According to TASK, N interstitial near the amorphous Al2O3/amorphous InGaZnO4 interface (1.1 Å into the amorphous InGaZnO4 from interface 1, bonded to 1 Ga + 2 O at charge +3, bonded to 1 Al + 1 Ga + 1 O + 1 Zn at charge -1) (remark: one site in one model; not converged with the cell's size; the same calculation in HSE06 missed its lab check) has a spacing of the (q/q−1) and (q+1/q) charge transition levels, U_eff = ε(q/q−1) − ε(q+1/q), at q = +2 of 0.47 eV.
According to r2SCAN meta-GGA, interstitial O near the interface of SiO2 on Si0.75Ge0.25(110) strained to Si (0.3 Å into the Si0.75Ge0.25 from interface 1, bonded to 2 Si at charge 0, bonded to 2 Si at charge -2) (remark: one site in one model; its rebonding leaves an atom further out short of a bond; the same calculation in HSE06 missed its lab check) has a spacing of the (q/q−1) and (q+1/q) charge transition levels, U_eff = ε(q/q−1) − ε(q+1/q), at q = -1 of -2.84 eV.
According to r2SCAN meta-GGA, interstitial O in amorphous Ga-Zn oxide (Ga:Zn = 5:1) (at a site where it rests at charge 0 as a peroxide ion, with O bonded to Ga at 1.94 Å, Ga at 2.03 Å, and O bonded to Ga at 1.91 Å, Ga at 2.08 Å) (remark: a learned potential made the glass; not checked against measurements, and a related check on crystals missed; a single hole may be bound too weakly; one site in one model; a lower form of another sort isn't counted) has a correlation energy U of -0.66 eV.
According to r2SCAN meta-GGA, an O vacancy near the interface of HfO2/SiO2 on Si(001) (4.6 Å into the amorphous HfO2 from interface 3, the second interface of SiO2 with HfO2, at a site bonded to 3 Hf) (remark: one site in one model; includes a wider rearrangement of the stack; not converged with the cell's size; a lower structure may be missing; the same calculation in HSE06 missed its lab check) has a spacing of the (q/q−1) and (q+1/q) charge transition levels, U_eff = ε(q/q−1) − ε(q+1/q), at q = +1 of -0.77 eV.
At the r2SCAN meta-GGA level, an As vacancy in the interfacial region of pseudomorphic In0.5Al0.5As on In0.5Ga0.5As(001) (2.2 Å into the In0.5Al0.5As from interface 1, at a site bonded to 2 Al + 2 In) (remark: one site in one model; includes a wider rearrangement of the stack; the same calculation in HSE06 missed its lab check) shows a spacing of the (q/q−1) and (q+1/q) charge transition levels, U_eff = ε(q/q−1) − ε(q+1/q), at q = -1 of 0.54 eV.
According to HSE06 hybrid DFT, an interstitial H atom near the interface of HfO2 with GaAs(110) (0.2 Å into the GaAs from interface 2, the lower (110) face of GaAs against HfO2, bonded to 1 O at charge +1, bonded to 2 Hf at charge -1) (remark: one site in one model; its depth differs with its charge; this method missed its lab check) has a spacing of the (q/q−1) and (q+1/q) charge transition levels, U_eff = ε(q/q−1) − ε(q+1/q), at q = 0 of -1.70 eV.
According to TASK, W on Ga's site near the interface of amorphous Al2O3 on amorphous InGa3Zn2O8 (0.6 Å into the amorphous InGa3Zn2O8 from interface 1, at a site bonded to 4 O) (remark: one site in one model; includes a wider rearrangement of the stack; a lower state of another sort isn't counted; not converged with the cell's size) has a spacing of the (q/q−1) and (q+1/q) charge transition levels, U_eff = ε(q/q−1) − ε(q+1/q), at q = +2 of -0.19 eV.
According to HISS, near-interfacial interstitial C in a stack of nitrided SiO2 on the polar faces of 4H-SiC (5.6 Å into the amorphous SiO2 from interface 1, the Si face, (0001), of 4H-SiC against nitrided SiO2, bonded to 1 O + 1 Si at charge +2, bonded to 1 O + 2 Si at charge -1) (remark: one site in one model; includes a wider rearrangement of the stack; not converged with the cell's size; the same calculation in HSE06 missed its lab check) has a spacing of the (q/q−1) and (q+1/q) charge transition levels, U_eff = ε(q/q−1) − ε(q+1/q), at q = +1 of 0.15 eV.
According to HISS, an As vacancy near the interface of pseudomorphic In0.5Ga0.5As on InP(001) (9.6 Å into the In0.5Ga0.5As from interface 2, at a site bonded to 2 Ga + 2 In) (remark: one site in one model; the same calculation in HSE06 missed its lab check) has a spacing of the (q/q−1) and (q+1/q) charge transition levels, U_eff = ε(q/q−1) − ε(q+1/q), at q = +2 of -0.57 eV and a spacing of the (q/q−1) and (q+1/q) charge transition levels, U_eff = ε(q/q−1) − ε(q+1/q), at q = +1 of 1.37 eV.
According to r2SCAN meta-GGA, In interstitial near the amorphous HfO2/amorphous InGaZn4O7 interface (2.7 Å into the amorphous HfO2 from interface 1, bonded to 5 O at charge +3, bonded to 2 Hf + 3 O at charge +1) (remark: one site in one model; not converged with the cell's size; the same calculation in HSE06 missed its lab check) has a spacing of the (q/q−1) and (q+1/q) charge transition levels, U_eff = ε(q/q−1) − ε(q+1/q), at q = +2 of -1.85 eV.
At the HSE06 hybrid DFT level, V_Ge near the SiO2/Si0.25Ge0.75(001) interface (Si0.25Ge0.75 strain-relaxed) (6.1 Å into the Si0.25Ge0.75 from interface 2, at a site bonded to 3 Ge + 1 Si) (remark: one site in one model; not converged with the cell's size; this method missed its lab check) shows a spacing of the (q/q−1) and (q+1/q) charge transition levels, U_eff = ε(q/q−1) − ε(q+1/q), at q = 0 of 0.32 eV.
At the r2SCAN meta-GGA level, near-interfacial V_O in an amorphous La2O3/SiO2 bilayer, both layers amorphous (0.1 Å into the amorphous SiO2 from interface 2, at a site bonded to 2 La + 1 Si) (remark: one site in one model; a nearby site is lower; a lower state of another sort isn't counted; includes a wider rearrangement of the stack; not converged with the cell's size; the same calculation in HSE06 missed its lab check) shows a spacing of the (q/q−1) and (q+1/q) charge transition levels, U_eff = ε(q/q−1) − ε(q+1/q), at q = +1 of -0.86 eV.
According to HISS, interstitial H near the interface of amorphous HfO2 on amorphous SiO2 (0.8 Å into the amorphous HfO2 from interface 1, bonded to 1 O at charge +1, bonded to 2 Hf at charge -1) (remark: one site in one model; the H stays a proton, with its electrons on the stack's own atoms; the same calculation in HSE06 missed its lab check) has a spacing of the (q/q−1) and (q+1/q) charge transition levels, U_eff = ε(q/q−1) − ε(q+1/q), at q = 0 of -2.49 eV.
According to HISS, nitrogen on the oxygen site near the Al2O3/Al0.25Ga0.75N(0001) interface (0.7 Å into the amorphous Al2O3 from interface 1, the Ga face, (0001), of Al0.25Ga0.75N against Al2O3, at a site bonded to 2 Al + 1 Ga) (remark: one site in one model; the same calculation in HSE06 missed its lab check) has a spacing of the (q/q−1) and (q+1/q) charge transition levels, U_eff = ε(q/q−1) − ε(q+1/q), at q = +2 of 0.39 eV, a spacing of the (q/q−1) and (q+1/q) charge transition levels, U_eff = ε(q/q−1) − ε(q+1/q), at q = +1 of 0.59 eV and a spacing of the (q/q−1) and (q+1/q) charge transition levels, U_eff = ε(q/q−1) − ε(q+1/q), at q = 0 of 1.39 eV.
According to HSE06 (relaxed in HSE06), N on O's site in amorphous Ga-Zn oxide (Ga:Zn = 1:2) (at an O site originally bonded to Ga at 1.85 Å, Zn at 2.01 Å, Zn at 2.01 Å, Zn at 2.10 Å) (remark: a learned potential made the glass; not checked against measurements, and a related check on crystals missed; one site in one model; may include the glass's own relaxation) has a correlation energy U of -0.28 eV.
According to r2SCAN meta-GGA, near-interfacial V_O in an amorphous Y2O3/SiO2 bilayer, both layers amorphous (2.7 Å into the amorphous Y2O3 from interface 1, at a site bonded to 4 Y) (remark: one site in one model; not converged with the cell's size; the same calculation in HSE06 missed its lab check) has a spacing of the (q/q−1) and (q+1/q) charge transition levels, U_eff = ε(q/q−1) − ε(q+1/q), at q = -1 of 0.68 eV.